Computed values

clean wz-ZnO(10-10) surface, O atom (in ClMoO2; bonded to Mo) of reacted MoO2Cl2 (split into ClMoO2 (on O and Zn) and Cl (on Zn)), adsorbed at an areal density of 0.75/nm²; r2SCAN ΔSCF on r2SCAN+rVV10 geometries (remark: not checked against measurements; other products may be lower); O 1s binding energy shift relative to O bonded to Mo in gas-phase MoO2Cl2: -2.55 eV; O 1s BE shift, initial-state part (reference: O bonded to Mo in gas-phase MoO2Cl2): -1.02 eV; screening contribution to the O 1s binding energy shift with respect to O bound to Mo in gaseous MoO2Cl2: -1.53 eV
gallium zinc oxide (amorphous, 2 Ga per 1 Zn), O atom (of a hydroxyl; neighbours Ga at 1.88 Å (which has 5 O), Zn at 2.09 Å (5 O); H at 0.966 Å; 0.97 Å from the defect) at interstitial H (charge -1; as a hydroxyl; nearest metals Ga at 2.4 Å, Zn at 2.7 Å, Ga at 2.7 Å, Ga at 3.0 Å and Zn at 3.1 Å); LAK ΔSCF on r2SCAN geometries (remark: a learned potential made the glass; metals trap two of the electrons; without the cell's charged background, about 0.2 eV higher per unit of positive charge); O 1s chemical shift in binding energy, referenced to the average of all O sites in the defect-free film: 0.81 eV
bare α-quartz SiO2(0001) surface closed by Si–O–Si bridges, O atom (bonded to C and Al, and to Si of the surface) of intact adsorbed AlMe2(OiPr), adsorbed at an areal density of 0.70/nm²; r2SCAN ΔSCF on r2SCAN+rVV10 geometries (remark: not checked against measurements); O 1s binding energy shift relative to O bonded to C and Al in gas-phase AlMe2(OiPr): 1.15 eV; initial-state part of the O 1s shift (relative to O bonded to C and Al in gaseous AlMe2(OiPr)): 1.90 eV; final-state (screening) part of the O 1s shift (relative to O bonded to C and Al in gaseous AlMe2(OiPr)): -0.75 eV
indium zinc oxide (amorphous, 1 In per 2 Zn), O atom (neighbours Zn at 2.00 Å (which has 4 O), Zn at 2.03 Å (5 O), In at 2.13 Å (5 O), In at 2.19 Å (5 O)), sample 3, generated by quenching, no defect introduced; LAK ΔSCF on r2SCAN geometries (remark: not checked against measurements; a learned potential made the glass); O 1s chemical shift in binding energy, referenced to the average of all O sites in the defect-free film: 0.11 eV